Calculated properties

## interface between crystalline VW and amorphous Al2O3
r2SCAN with HSE06 band edges results
remark: a learned potential made the glass; doubtful
E_F − E_v at the interface: 4.101 eV

## interface between crystalline PtTa and amorphous Al2O3, interfacial oxygen 2 nm⁻²
r2SCAN with HSE06 band edges results
remark: a learned potential made the glass; doubtful
E_F − E_v at the interface: 4.097 eV

## interface between crystalline Hf3AlN4 and amorphous ZrO2
r2SCAN with HSE06 band edges results
remark: a learned potential made the glass; doubtful
E_F − E_v at the interface: 3.097 eV

## GaN covered by amorphous Sc0.9Nd0.1O1.29N0.14
r2SCAN with hybrid band edges results
remark: a learned potential made the glass; 4f levels left out
valence band offset (VBO, hole barrier): -0.06 eV

## GaN covered by amorphous Ti0.7Nb0.3O1.56N0.39
r2SCAN with hybrid band edges results
remark: a learned potential made the glass
valence band offset (VBO, hole barrier): 0.177 eV

## 4H-SiC covered by amorphous Si0.8Al0.2N1.27
r2SCAN with hybrid band edges results
remark: a learned potential made the glass
valence band offset (VBO, hole barrier): 0.589 eV

## Cd(10-10)/monolayer Bi2Se3 junction
r2SCAN+rVV10 with HSE06 band edges results
remark: this method failed a lab check: a barrier's change between two contacts, against spectra
E_F − E_v at the interface: 1.759 eV

## interface between NiTl and amorphous ZrO2
r2SCAN with HSE06 band edges results
remark: a learned potential made the glass; doubtful
E_F − E_v at the interface: 3.975 eV

## interface between YZr and amorphous SiO2
r2SCAN with HSE06 band edges results
remark: a learned potential made the glass; doubtful
E_F − E_v at the interface: 6.103 eV

## crystalline Ir3Ru on amorphous ZrO2
r2SCAN with HSE06 band edges results
remark: a learned potential made the glass; doubtful
E_F − E_v at the interface: 3.147 eV

## NbC(100)/monolayer PbI2 junction
r2SCAN+rVV10 with HSE06 band edges results
remark: this method failed a lab check: a barrier's change between two contacts, against spectra
E_F − E_v at the interface: 3.039 eV

## interface between largely disordered Tl and amorphous Al2O3, interfacial oxygen 2 nm⁻²
r2SCAN with HSE06 band edges results
remark: a learned potential made the glass; doubtful
E_F − E_v at the interface: 3.909 eV